DFT results

Within optPBE-vdW, BaBi₈Ca₃Mg₄ (I4mm, tetragonal) is found to have an alloy formation enthalpy from the P4/nmm parent compounds BaMgBi₂ and CaMgBi₂ of 8.967 meV per atom.
The (100) face of LaO₄V (P4/nbm, tetragonal) (5.7 Å thick film) was studied in PET-OMAD-S (machine-learned potential), where its surface energy γ equals 0.19 J/m^2.
The (110) surface of Zr4TiZn5 (P4/mmm) (9.2 Å film) was studied in hybrid DFT (HSE06), where its electron work function equals 4.13 eV.
A neutral palladium-site vacancy (site 1 of 5) in Pd₁₄SnZr (P4/mmm, tetragonal) (32-atom host supercell) was studied in DFT (r2SCAN), where its density of states within about 0.4 eV of the Fermi energy equals 0.937 states/eV per atom.
The (100) surface of MnFe2Pt (I4/mmm) (3.6 Å film) was studied in HSE12s (remark: not the ground state), where its electron work function equals 3.94 eV.
S substituting for C in CaMo2Ge2C (P4/mmm) (1 in 4) was studied in DFT (LDA), where its density of states within about 0.4 eV of the Fermi energy equals 0.470 states/eV per atom.
HfNi8 (I4/mmm) was studied in PET-OMat-S (machine-learned potential), where its mean atomic volume equals 11.7 Å³/atom.
Within MACE-MPA-0 (machine-learned potential), a neutral lutetium-site vacancy in AlLuPt (Pnma, orthorhombic) (relative to the pure elements, supercell of 24 atoms) is found to have an energy of formation of 3.17 eV.
Mo₆Nb₅Ti (Immm, orthorhombic) was studied in DFT (r2SCAN), where its formation enthalpy equals -0.12 eV per atom.
Within DFT (PBEsol), C₂Hf₄SeSn (P6̄m2, hexagonal) is found to have a density of states within about 0.4 eV of the Fermi energy of 0.288 states/eV per atom.
Within DFT (r2SCAN), substitutional silicon on the antimony site (site 3 of 6) in Ga₂InSb₃ (P3m1, trigonal) (1 in every 18 substituted) is found to have a calculated E_LUMO − E_HOMO of 0.000 eV.
Within TASK, the (010) face of Mg₃SSe₂ (Cc, monoclinic) (18.6 Å thick film) is found to have an EA of 1.65 eV.
The (010) surface of HfSb2 (Pnnm) (11.2 Å film) was studied in r2SCAN+SOC, where its density of states within about 0.2 eV of the Fermi energy equals 0.617 states/eV per atom.
Within BLYP, the (110) face of Hf₅In₃ (P4/mmm, tetragonal) (10.9 Å thick film) is found to have a density of states within about 0.2 eV of the Fermi energy of 1.038 states/eV per atom.
Within hybrid DFT (HSE06), substitutional cesium on the potassium site in KO₄Ru (I4₁/a, tetragonal) (1 in every 4 substituted) (remark: doubtful: it includes the strain energy of another functional's geometry) is found to have a substitution energy E_sub of 0.09 eV.
The (100) face of Cs₃I₅Rb₂ (C2/m, monoclinic) (7.6 Å thick film) was studied in GW (G0W0@r2SCAN) (remark: doubtful), where its calculated E_gap equals 5.68 eV.
Substitutional lead on the germanium site in wurtz-stannite Ag₂CdGeS₄ (1 in every 4 substituted) was studied in r2SCAN+rVV10, where its substitution energy E_sub equals 1.12 eV.
Within PET-OMat-S (machine-learned potential), CuFe₂HfZr (Cc, monoclinic) is found to have a formation enthalpy of -0.13 eV per atom.
Within DFT (r2SCAN), the (110) face of Au₅GeZn₄ (P4/mmm, tetragonal) (9.1 Å thick film) is found to have an electron work function of 4.74 eV.
Within DFT (LDA), MgNi₂Sb (Fm3̄m, cubic) (remark: doubtful: it includes the strain energy of another functional's geometry) is found to have a formation enthalpy of -0.14 eV per atom.
S₅Te₃Zn₈ (Cm, monoclinic) was studied in DFT (r2SCAN), where its calculated widest band gap in the vicinity of the Fermi level equals 1.322 eV and its calculated E_LUMO − E_HOMO equals 1.322 eV.
Within DFT (PBEsol), BaSn4Sb2 (R-3m) (remark: doubtful) is found to have a density of states within about 0.4 eV of the Fermi energy of 0.547 states/eV per atom.
The (101̄1) face of MnSn (P6/mmm, hexagonal) (7.4 Å thick film) was studied in hybrid DFT (HSE06), where its calculated E_gap equals 0.00 eV.
Within r2SCAN+rVV10, Ta substituting for Ti in ZrTiMoCu (F-43m) (1 in 8) is found to have a density of states within about 0.4 eV of the Fermi energy of 0.743 states/eV per atom.